amorphous SiO2 with a surface OH concentration of 4.1 per nm², reaction O-Si(nPr)(OMe)2* + H2O → O-Si(nPr)(OH)(OMe)* + MeOH (co-reactant's ligand exchange; following O-H* + Si(nPr)(OMe)3 → O-Si(nPr)(OMe)2* + MeOH; the grafted Si is bonded to one O of the surface), 1.45 nm² surface cell by ωB97M-V//r2SCAN+rVV10 (remark: not checked against measurements; one patch of a glass that a learned potential made) => adsorption energy before reaction, E(adsorbed) − E(separated) -0.33 eV, energy of the separated products relative to the separated reactants 0.16 eV, E(separated products, best site found) − E(separated reactants) 0.09 eV, reaction energy to the adsorbed product state, referenced to the separated reactants, before desorption -0.15 eV, desorption energy E_des (gaseous product) 0.31 eV
hydroxylated wurtzite ZnO(0001) surface with 5.6 OH per nm² in bridge sites, C atom (in C4H10Ga; bonded to 2 H, C and Ga; one of 2 alike) of the adsorbed product of the step O-H* + GaEt3 → O-GaEt2* + C2H6, coverage 0.92 × 10¹⁴ cm⁻² by HSE06 ΔSCF on r2SCAN+rVV10 geometries (remark: not checked against measurements; the slab has an unscreened polarization field; the product may have lower forms) => core-level C 1s binding-energy shift (relative to C bonded to 2 H, C and Ga in gaseous GaEt3) -2.41 eV
monoclinic HfO2 (P21/c), vacancy of Hf, net spin 1 μB at charge -3 and 0 μB at charge -4 by r²SCAN (remark: one charge is never the lowest (negative U); such values missed their lab check) => effective phonon frequency ħΩ for charge state -3 in the -3/-4 configuration coordinate diagram 26 meV, Franck–Condon relaxation energy in charge state -4 after a vertical transition from charge state -3 1.46 eV, mean number of phonons emitted (Huang–Rhys factor) on relaxing in charge state -4 from the charge -3 geometry 44, effective phonon frequency ħΩ for charge state -4 in the -3/-4 configuration coordinate diagram 29 meV, emission bandwidth at 0 K for electron capture by a center of charge -3 0.59 eV
N-terminated rock-salt TiN(111) barrier layer of 15 atomic planes between fcc Ir(111) leads, stacking sequence from the bottom, 16:13:16 surface-cell match, coherency strain at most 0.5%, relative azimuthal rotation of close-packed rows between neighbours 14° then 14°, twin relationship between the leads by LAK + Landauer transport (remark: the same calculation in r2SCAN missed its lab check on sharp joins of pure metals; an idealized interface; a lower structure may exist) => area-specific resistance 2.87 fΩ m², electron reflection coefficient R (mean) 84.1 %, conductance per area from the Landauer formula 0.2934 ×10¹⁵ S/m²
a-La2Si2O7, reaction Si-O + H2O → Si-OH + H-O of one molecule with one Si-O bond, single reaction site chosen for low E_product, 1.62 Å bond, first shell of attacked Si: 4 O, of leaving O: 1 Si and 2 La, θ at O = 100° and 145° relative to the bond by PBE0-D3(BJ) on r2SCAN+rVV10 geometries (remark: barely checked against measurements; a learned potential made the glass; other bonds change too; probably about 0.2 eV too low, to judge by coupled cluster on molecules; the search is unsure in glasses with a metal; a higher saddle may lie on the way) => transition-state energy relative to the gas-phase molecule and pristine glass 0.69 eV
amorphous WO3 surface bearing 4.1 OH groups per square nanometer, a model of the native oxide on W metal, reaction O-H* + Ru(EtCp)2 → O-Ru(EtCp)* + EtCpH (Ru(EtCp)2 = bis(ethylcyclopentadienyl)ruthenium), surface cell area 1.46 nm², p = 10 Pa by transition-state theory on r2SCAN+rVV10 (remark: this method missed its lab check on sticking probabilities; a lower path may exist; one patch of a glass that a learned potential made) => activation energy of the reaction from the adsorbed state, from the local Arrhenius slope at 250 °C 1.03 eV, base-10 logarithm of the Arrhenius A factor for reaction from the adsorbed precursor state in s⁻¹ at 250 °C 12.8, log10 of the rate constant from the adsorbed state in s⁻¹ at 250 °C 2.8, log10 of the reverse rate constant in s⁻¹ at 250 °C 10.8, log10 of the reaction probability per surface collision at 250 °C -7.9
reaction Mo(N(CH3)2)4* → Mo(CH3NCH2)(N(CH3)2)3* + H* on Mo(110) precovered with 3.4 N(CH3)2 per nm², surface cell area 1.75 nm² by optB88-vdW//rev-vdW-DF2 (remark: the same calculation in rev-vdW-DF2 missed its lab check on clean surfaces' barriers; the barrier may be too low, as DFT didn't follow the whole path) => activation energy from the adsorbed reactant 0.29 eV, ETS − E(gas-phase reactant) -0.63 eV, change in apparent activation energy relative to the clean surface, both measured from the gas phase 2.90 eV
clean (10-10) surface of AlN, etch step Cl2(g) → Cl (on 1 Al and 1 N) + Cl (on 1 Al) (Cl2 breaking its Cl-Cl bond), 0.93 nm² surface cell by r2SCAN+rVV10 => zero-point energy correction to the pre-reaction adsorption energy 0.03 eV, ΔE_ZPE for the reaction, from isolated reactants to product 0.03 eV
an O vacancy in amorphous In-Zn oxide (In:Zn = 2:1), 168-atom sample no. 3 by HSE06 + transition-state theory with r2SCAN prefactors (remark: a learned potential made the glass; not checked against measurements; corrected for the glass's own relaxation; a lower path may be missing) => log10 of the defect diffusivity in cm²/s, charge +2, 100 °C -16.6, log10 of the defect diffusivity in cm²/s, charge +2, 200 °C -13.1, log10 of the defect diffusivity in cm²/s, charge +2, 300 °C -10.9, log10 of the defect diffusivity in cm²/s, charge +2, 400 °C -9.4
amorphous In-Ga-Zn oxide (In:Ga:Zn = 1:1:4), Zn atom (bonded to 4 O at 1.89 to 2.04 Å), defect-free, quenched sample 1 by HSE06 on r2SCAN geometries (remark: such values missed their lab check; a learned potential made the glass) => zinc-67 quadrupolar coupling C_Q 37.5 MHz
gas-phase dissociation GeMe(NH2)2 → Ge(NH2)2 + CH3 by PBE0-D3(BJ)//ωB97X-D3(BJ) (remark: not checked against measurements) => bond dissociation energy at 0 K 1.10 eV
gas-phase dissociative electron attachment e⁻ + GaMeF2 → GaF2 + CH3⁻ by r2SCAN-D4//ωB97X-D3(BJ) (remark: not checked against measurements) => 0 K thermochemical limit for the reaction 3.20 eV
clean (110) facet of W, MoOCl4 adsorbed on a full inhibitor layer of bis(dimethylamino)dimethylsilane (bound by SiMe2(NMe2)2 → SiC4H12N* + C2H6N*; 1.3 per nm²), less one molecule per cell,, 1.48 nm² supercell by transition-state theory on rev-vdW-DF2//r2SCAN+rVV10 (remark: not checked against measurements; its electronic state is in doubt; with estimated vibrations) => Arrhenius parameter Ea of molecular desorption at 400 °C 5.25 eV, log10 of the first-order rate constant for molecular desorption in s⁻¹ at 250 °C -32.6, log10 of the first-order rate constant for molecular desorption in s⁻¹ at 400 °C -21.3, log10 of the first-order rate constant for molecular desorption in s⁻¹ at 550 °C -14.2
the reaction BH* → B* + H* on Ru(10-11) by r2SCAN+rVV10//rev-vdW-DF2 (remark: not checked against measurements) => energy of reaction with all species adsorbed separately -0.60 eV
the reaction Co(cyclo[CCHCHCHCH])(Cp)* → Co(Cp)* + cyclo[CCHCHCHCH]* on Co(0001) by rev-vdW-DF2 (remark: this method missed its lab check; the saddle has no imaginary mode on a rigid slab) => activation energy from the adsorbed reactant 0.80 eV
InAs (F-43m), Fe on In's site at the coherent twin boundary on (111), a rotation twin, charge 0 by r²SCAN => local magnetic moment on Fe in the site adjacent to the fault plane 3.67 μ_B, magnetic moment of Fe far from the fault 3.67 μ_B
gaseous POBr⁻, doublet, anion of: bromooxophosphorus by ωB97X-D3(BJ) => harm. freq. (mode 1/3, ascending) 179 cm^-1, harm. freq. (mode 2/3, ascending) 310 cm^-1, harm. freq. (mode 3/3, ascending) 1171 cm^-1
CaBe2Ge2 (P4/nmm), r2SCAN structure by PBEsol => areal ballistic conductance for transport normal to the (001) plane 0.117 ×10¹⁵ S/m², areal ballistic conductance for transport normal to the (100) plane 0.473 ×10¹⁵ S/m², areal ballistic conductance for transport normal to the (110) plane 0.423 ×10¹⁵ S/m², areal ballistic conductance for transport normal to the (101) plane 0.440 ×10¹⁵ S/m², areal ballistic conductance for transport normal to the (111) plane 0.409 ×10¹⁵ S/m²
Li + Ca system (two neutral atoms in free space), lowest state found, E(AB) − E(A) − E(B) by scalar-relativistic Hartree-Fock (remark: not checked against measurements) => interatomic potential energy U(r) at r = 0.07 Å 7776.5 eV, interatomic potential energy U(r) at r = 0.1 Å 4628.3 eV, interatomic potential energy U(r) at r = 0.125 Å 3273.5 eV, interatomic potential energy U(r) at r = 0.15 Å 2439.5 eV, interatomic potential energy U(r) at r = 0.2 Å 1499.3 eV, interatomic potential energy U(r) at r = 0.25 Å 989.9 eV
oxygen vacancy near the a-HfO2/a-In3GaZn2O8 interface, 0.5 Å deep in the a-In3GaZn2O8 layer measured from interface 1, bonded to 1 Ga, 1 Hf and 1 Zn by HSE06 (remark: one site in one model; the glass itself may hold the carrier; a lower structure may be missing; this method missed its lab check) => Fermi level above the amorphous In3GaZn2O8 VBM at which charge states +2 and 0 have equal formation energy 1.77 eV, CTL (+2/0) depth below the a-In3GaZn2O8 CBM 0.49 eV, Fermi level above the amorphous HfO2 VBM at which charge states +2 and 0 have equal formation energy 2.17 eV, CTL (+2/0) depth below the a-HfO2 CBM 3.38 eV
aqueous conversion of [Ru(C3H2O4)(H2O)4]⁺ (octahedral, doublet, ligand bound by 2 carboxyl O) to [Ru(C3H3O4)(OH)(H2O)4]⁺ (octahedral, doublet, ligand bound by 1 carboxyl O, protonated at carboxyl O), balanced by liquid water; ligand, in any protonation state: malonate by r2SCAN-D4/SMD//B3LYP-D4 with no outer waters (remark: not checked against measurements) => standard Gibbs free energy change at 25 °C 6.2 kJ mol⁻¹
CH3Cl* → CH3* + Cl* on Co/Si-terminated CoSi2(110) by harmonic transition-state theory on rev-vdW-DF2 (remark: this method missed its lab check on barriers) => log10(kf/s⁻¹) at 200 °C 2.2, log10(kf/s⁻¹) at 300 °C 4.1, log10(kf/s⁻¹) at 400 °C 5.5, log10 of the reverse rate constant in s⁻¹ at 300 °C, per site at unit coverages -6.1, log10 of the reactive sticking probability at 300 °C -6.7
zinc-blende SiGe, Au hopping between interstitial positions, an ordered alloy, path: the lowest for long-range travel, charge +1 by HSE06 (remark: not checked against measurements) => diffusion energy barrier 0.33 eV
Al(CH3CH(CH2)CH3)3/NiAl(110) (Al/Ni-terminated) by rev-vdW-DF2 (remark: this method missed its lab check; some starts fell apart, so it may be short-lived) => adsorption energy ΔE_ads (exothermic negative) -1.25 eV, formation energy w.r.t. Al(s) + CH4(g) + H2(g) 6.55 eV